Simulation summary

| Crystal | Space group | System | Functional | Remark | Electron work function [eV] |
|---|---|---|---|---|---|
| tetragonal TiAl3 | I4/mmm | unsupported Ø 0.65 nm nanowire with [100] axial orientation, made, D022 structure, 8 atoms per repeat, as Al6Ti2 | DFT (r2SCAN) | this method missed its lab check on elements' work functions; magnetic here, unlike the bulk, perhaps spuriously | 4.11 |